Compound  System  Functional  Remark  Result
Si-I  divacancy, most favourable atomic arrangement for each defect charge  HSE06 hybrid DFT  the spin is unsure; a charge isn't stable at this strain  change in defect formation energy at -2% biaxial strain in the (001) plane, most favorable orientation, charge state -1, Fermi level at the VBM -873 meV
zincblende SiGe  Si vacancy neighboring substitutional B on the Ge site, ordered alloy, ground-state structure in each charge state  HSE06 hybrid DFT  it may have changed its form; a charge isn't stable at this strain; not checked against measurements  change in defect formation energy at -2% biaxial strain in the (001) plane, most favorable orientation, charge state +1, Fermi level at the VBM -307 meV